DFT results

formula & system & theory & remark & net energy change of the relaxed slab plus any departed species at rest, relative to the pristine slab and the free projectile [eV] \\
\hline
α-quartz SiO2(0001) with 9.7 geminal silanols per nm², after adding 2.8 HCl per nm² & one impact of a neutral 25 eV Ar atom, incident along the normal, on a line that passes 1.88 Å from Cl 2.1 Å above the top and 0.48 Å from H 0.6 Å above the top, slab at 0 K & r²SCAN & not checked against measurements; one trajectory, not a mean; too near zero to tell its sign & 0.56 \\